First-principles data

DFT (LDA) predicts that neutral interstitial oxygen in WIr3 (Pm-3m) (32-atom host supercell) has a D(E) averaged from about 0.4 eV below to about 0.4 eV above EF of 0.709 states/eV per atom.
DFT (r2SCAN) gives TiCuNi4 (R3m) a D(E) averaged from about 0.4 eV below to about 0.4 eV above EF of 1.028 states/eV per atom, a G_VRH of 94.30 GPa, a Young's modulus E in the Hill approximation of 244.8 GPa, a mixing enthalpy with respect to F-43m TiCu5 and F-43m TiNi5 of 5.173 meV atom⁻¹, a Poisson's ratio from the Hill-averaged bulk and shear moduli of 0.298 and an aggregate compressional wave velocity VP of 6.300 km s⁻¹.
hybrid DFT (HSE06) gives Zr3S (I-4) a D(E) averaged from about 0.4 eV below to about 0.4 eV above EF of 0.586 states/eV per atom.
DFT (r2SCAN) gives a neutral missing nickel atom in Zr2Pd3NiAl2 (P3m1) (32-atom host supercell) a D(E) averaged from about 0.4 eV below to about 0.4 eV above EF of 0.581 states/eV per atom.
DFT (LDA) predicts that HfZrVSe6 (R3) (remark: doubtful) has a D(E) averaged from about 0.4 eV below to about 0.4 eV above EF of 0.491 states/eV per atom.
hybrid DFT (HSE06) predicts that neutral molybdenum on the titanium site in Zr2TiMoC4 (R3m) (32-atom host supercell) has a D(E) averaged from about 0.4 eV below to about 0.4 eV above EF of 0.160 states/eV per atom.
hybrid DFT (HSE06) gives neutral phosphorus on the selenium site (site 2 of 2) in Y6GeP2Se3 (P-1) (36-atom host supercell) a D(E) averaged from about 0.4 eV below to about 0.4 eV above EF of 0.227 states/eV per atom.
DFT (r2SCAN) gives ordered Mg2.5Zn6.5Pt10Sn (C2/m) (middle dopant–dopant configuration) a D(E) averaged from about 0.4 eV below to about 0.4 eV above EF of 0.213 states/eV per atom.